r²SCAN gives LaCa₃ (space group No. 166) a mean net atomic charge of Ca from Bader analysis of 0.42 e and a mean net atomic charge of La from Bader analysis of -1.08 e. r²SCAN predicts that WAl4 (space group Cm) has a mean net atomic charge of Al from Bader analysis of 1.20 e.